DFT results

Within r2SCAN on HSE06 geometries, Zr on Hf's site next to interstitial Cu in monoclinic HfO2 (P21/c) (charge 0, spin 1/2, about C1 symmetry, nucleus: Hf with 7 O at 2.04 to 2.28 Å, 3.45 Å from the atom with the most spin) (remark: this charge is never the stable one) is found to have a net spin on the atom (in its Voronoi cell) of 0.020 electrons.
Within DD-PBE0 on HSE06 geometries, a Cu dopant on a Si site in 3C-SiC (F-43m) (3C polytype, charge -2, spin 1/2, about C1 symmetry, nucleus: Si with 4 C at 1.83 to 1.91 Å, 3.05 Å from the atom with the most spin) is found to have a net spin on the atom (in its Voronoi cell) of 0.009 electrons.
Pt on Si's site next to interstitial Na in diamond cubic Si (Fd-3m) (charge 0, spin 1/2, about C1 symmetry, nucleus: Si with 1 Pt at 2.33 Å and 3 Si at 2.33 to 2.38 Å, 2.33 Å from the atom with the most spin) was studied in HSE06 (remark: the ground state is unsure), where its net spin on the atom (in its Voronoi cell) equals 0.150 electrons, its net s spin on the atom (in its PAW sphere) equals 0.008 electrons, its net p spin on the atom (in its PAW sphere) equals 0.052 electrons and its net d spin on the atom (in its PAW sphere) equals 0.002 electrons.